PET-OMat-S (machine-learned potential) predicts that NbW2CN2 (C2) (+0.75% shear strain between [100] and [010]) has a total energy per atom referenced to zero strain of 0.388 meV/atom and a shearing stress (τ) of 1.591 GPa.

GGA-PBEsol predicts that Cd1 Mg2 O4 Zn1 (Pm) (+1.6% biaxial strain parallel to (001)) has a total energy per atom referenced to zero strain of 2.919 meV/atom and an average in-plane stress (σ_xx + σ_yy)/2 (tensile > 0) of 2.414 GPa.

GGA-PBEsol gives 413 MAX phase Ti4AlN3 (under biaxial strain of +1.6% in the (0001) plane, other dimensions fixed) a total energy per atom referenced to zero strain of 8.864 meV/atom and an average in-plane stress (σ_xx + σ_yy)/2 (tensile > 0) of 8.001 GPa.

GGA-PBE predicts that C2 Si1 Zr1 (R3m) (under biaxial strain of +4.5% in the (0001) plane, other dimensions fixed) has a total energy per atom referenced to zero strain of 53.69 meV/atom and an average in-plane stress (σ_xx + σ_yy)/2 (tensile > 0) of 12.93 GPa.

PET-MAD-S 1.6 (machine-learned potential) gives CoNiSi4 (C2/m) (-1.5% uniaxial strain along [001]) a total energy per atom referenced to zero strain of 2.091 meV/atom and a uniaxial stress (+ tensile, − compressive) of -3.470 GPa.

GGA-PBEsol predicts that Cl1 H1 Na2 (R-3m) (-1% biaxial strain parallel to (10-10)) has a total energy per atom referenced to zero strain of 0.824 meV/atom and an average in-plane stress (σ_xx + σ_yy)/2 (tensile > 0) of -0.462 GPa.

rigid-ion Morse (force field) gives kyanite (Al2SiO5) (P-1) (+3% uniaxial strain along [001], other dimensions held) a total energy per atom referenced to zero strain of 8.590 meV/atom and a uniaxial stress (+ tensile, − compressive) of 9.630 GPa.

r²SCAN gives B2 O7 Pb1 Sc2 (R32) (+2% axial strain along [0001] at fixed cross-section) a total energy per atom referenced to zero strain of 1.954 meV/atom and a uniaxial stress (+ tensile, − compressive) of 2.214 GPa.

r²SCAN predicts that ZrTaNbN3 (Imm2) (+2.4% biaxial strain in the (001) plane) (remark: doubtful) has a total energy per atom referenced to zero strain of 19.02 meV/atom.

r²SCAN predicts that zincblende cadmium telluride (-2% biaxial strain parallel to (001)) has a total energy per atom referenced to zero strain of 3.959 meV/atom and an average in-plane stress (σ_xx + σ_yy)/2 (tensile > 0) of -0.860 GPa.

PET-OMat-S (machine-learned potential) predicts that lithium thiophosphate (Li3PS4) (I-42m) (+2% axial strain along [110] at fixed cross-section) has a total energy per atom referenced to zero strain of 1.188 meV/atom and a uniaxial stress (+ tensile, − compressive) of 0.944 GPa.

MEAM (force field) predicts that Co3Pd (C2/m) (+0.75% biaxial strain in the (001) plane) has a total energy per atom referenced to zero strain of 2.271 meV/atom and an average in-plane stress (σ_xx + σ_yy)/2 (tensile > 0) of 3.782 GPa.